Computed values

1. ZnAl [R-3m], (0001) surface, sites: 1: RPA, on RPBE's structures adsorption energy ΔE_ads of Cl at the random-phase approximation (RPA) level -0.75 eV